Computed values

Within transition-state theory on rev-vdW-DF2//r²SCAN+rVV10, the reaction Mo(CO)6 → Mo(CO)5* + CO at a full inhibitor layer of butanoic acid (bound by nPrCOOH + NH2* → C4H7O2* + NH3; 4.3 per nm²) on amorphous Si₃N₄ with 4.3 NH₂ and 4.3 NH per 100 Å² of surface (cell footprint 1.16 nm², gas pressure set to 10 Pa) (remark: not checked against measurements; its edge-sharing tetrahedra may be unusually reactive; one patch of a glass that a learned potential made; the slab has a lower form; with estimated vibrations) is found to have a base-10 logarithm of the unimolecular rate constant from the adsorbed state in s⁻¹ at 250 °C of -12.8.

Within transition-state theory on HSE06-D3(BJ)//r²SCAN+rVV10, the reaction MoOF4 → MoOF3* + F* at a full inhibitor layer of (dimethylamino)trimethylsilane (bound by SiMe3(NMe2) + H* → SiC3H9* + C2H7N; 2.8 per nm²) on amorphous SiO₂ with 4.1 OH/nm² (cell footprint 1.45 nm², gas pressure set to 10 Pa) (remark: not checked against measurements; an unconfirmed saddle; one patch of a glass that a learned potential made; the slab has a lower form; with estimated vibrations) is found to have a base-10 logarithm of the unimolecular rate constant from the adsorbed state in s⁻¹ at 400 °C of 1.8.

The reaction [S]* + Si2Cl6 → Cl* + [S]Si(SiCl3)Cl2* at a full inhibitor layer of butanethiol (bound by BuSH → C4H9* + S* + ½ H2; 2.7 per nm²) on clean W(110) (cell footprint 1.48 nm², gas pressure set to 10 Pa) was studied in transition-state theory on optB88-vdW//r²SCAN+rVV10 (remark: not checked against measurements; an unconfirmed saddle; with estimated vibrations), where its base-10 logarithm of the unimolecular rate constant from the adsorbed state in s⁻¹ at 400 °C equals 6.1.

Within transition-state theory on rev-vdW-DF2//r²SCAN+rVV10, the reaction O-[C6H15Si]* + HfCp(NMe2)3 → O-Hf(C5H5)(NMe2)2* + [C6H15Si]NMe2 (HfCp(NMe2)3 = (cyclopentadienyl)tris(dimethylamido)hafnium) at a full inhibitor layer of butyl(dimethylamino)dimethylsilane (bound by SiMe2(nBu)(NMe2) + H* → SiC6H15* + C2H7N; 2.5 per nm²), less one molecule per cell, on amorphous HfO₂ with 6.7 OH/nm² (cell footprint 1.19 nm², gas pressure set to 10 Pa) (remark: not checked against measurements; from a constrained structure, not a true saddle; one patch of a glass that a learned potential made; with estimated vibrations) is found to have a base-10 logarithm of the unimolecular rate constant from the adsorbed state in s⁻¹ at 250 °C of -27.2.